Simulation summary

formula & system & functional & remark & EB(O 1s) − ⟨EB(O 1s, defect-free film)⟩ [eV] \\
\hline
a-InGaZnO₄ obtained at a quenching rate of 3 K ps⁻¹ & O atom (of a hydroxyl; neighbours Zn at 1.99 Å (which has 4 O), In at 2.32 Å (6 O); H at 0.962 Å; 0.96 Å from the defect) at interstitial H (charge -1; as a hydroxyl; nearest metals Zn at 2.5 Å, Ga at 2.7 Å, Ga at 2.8 Å, Zn at 2.8 Å and In at 2.9 Å) & HSE06 ΔSCF on r²SCAN geometries & a learned potential made the glass; metals trap two of the electrons, and in HSE06 such forms are almost never as stable as charge +1; without the cell's charged background, about 0.2 eV higher per unit of positive charge & 0.21 \\